Computed values

DD-r2SCAN + one-dimensional multiphonon theory with HSE06 coupling run on monoclinic Ga2O3, substitutional P on the O site, 3-fold Ga-coordinated O site, mean distance 1.91 Å, total magnetic moment 1 μB for q = 0 and 0 μB for q = -1 (remark: one charge is never the lowest (negative U); depends on where the coupling is taken; such values missed their lab check badly, and real capture can be far faster) finished: electron capture cross-section σn at 300 K via direct multiphonon emission, defect charge q = 0 before capture = 1e-16 cm²
r2SCAN + one-dimensional multiphonon theory with HSE06 coupling run on Si-I, interstitial Si, N↑ − N↓ equivalent to 0 μB at q = 0 and 1 μB at q = -1 (remark: one charge would lose its carrier to a band; such values missed their lab check badly, and real capture can be far faster) finished: electron capture cross-section σn at 300 K via direct multiphonon emission, defect charge q = 0 before capture = 1.6e-15 cm²
DD-r2SCAN + one-dimensional multiphonon theory with HSE06 coupling run on zinc-blende ZnTe, missing Zn atom, N↑ − N↓ equivalent to 1 μB at q = -1 and 0 μB at q = -2 (remark: from an extrapolated curve; other routes probably dominate; such values missed their lab check badly, and real capture can be far faster) finished: direct nonradiative multiphonon hole capture cross section at T = 300 K, initial charge state -2 = 9.1e-19 cm²
r2SCAN + one-dimensional multiphonon theory with HSE06 coupling run on tetragonal HfSiO4 (No. 141), substitutional N on the O site, spin-polarized, total moment 1 μB at charge state +2 and 0 μB at charge state +1, not the lowest-energy structure but a metastable one at charge state +1 (remark: one charge is never the lowest (negative U); the same atoms are lower as another defect; from an extrapolated curve; such values missed their lab check badly, and real capture can be far faster) finished: direct nonradiative multiphonon hole capture cross section at T = 300 K, initial charge state +1 = 2.7e-19 cm²
HISS + one-dimensional multiphonon theory with HSE06 coupling run on rutile SnO2 (P42/mnm), Cd on Sn's site, net spin 3 μB at charge +1 and 2 μB at charge 0, in a metastable form at charge 0 (remark: such values missed their lab check badly, and real capture can be far faster) finished: direct nonradiative multiphonon hole capture cross section at T = 300 K, initial charge state 0 = 1.4e-16 cm²
HSE06 + one-dimensional multiphonon theory run on rutile TiO2 (P42/mnm), Tc on Ti's site, net spin 1 μB at charge +2 and 2 μB at charge +1 (remark: depends on the cell's size; the host also self-traps holes; depends on where the coupling is taken; such values missed their lab check badly, and real capture can be far faster) finished: direct nonradiative multiphonon hole capture cross section at T = 300 K, initial charge state +1 = 4.9e-16 cm², direct nonradiative multiphonon hole capture cross section at T = 150 K, initial charge state +1 = 4.2e-16 cm², direct nonradiative multiphonon hole capture cross section at T = 450 K, initial charge state +1 = 5.9e-16 cm², direct multiphonon rate coefficient for hole capture at T = 300 K into the defect with initial charge q = +1 = 3.5e-09 cm³/s, Ea(σp) near 300 K, q = +1 before capture = 0.01 eV
HISS + one-dimensional multiphonon theory with HSE06 coupling run on monoclinic HfO2 (No. 14), Si–vacancy defect pair (Si_Hf–V_O), O site in a shell of 3 Hf, mean radius 2.08 Å, charge states +1 and 0 with net moments of 1 μB and 0 μB respectively, the +1 state being metastable (remark: one charge is never the lowest (negative U); near or past the s-wave limit, so it only shows fast capture; depends on where the coupling is taken; such values missed their lab check badly, and real capture can be far faster) finished: electron capture cross-section σn at 300 K via direct multiphonon emission, defect charge q = +1 before capture = 1.3e-14 cm²
HISS + one-dimensional multiphonon theory with HSE06 coupling run on ZrHfO4 (No. 7), C–H defect pair (C_O–H_i), at an O site coordinated by 2 Hf and 1 Zr (mean distance 2.11 Å), magnetic moment 1 μB in charge state 0 and 0 μB in charge state -1, metastable configuration in charge state -1 (remark: one charge is never the lowest (negative U); depends on where the coupling is taken; such values missed their lab check badly, and real capture can be far faster) finished: electron capture cross-section σn at 300 K via direct multiphonon emission, defect charge q = 0 before capture = 1.3e-22 cm²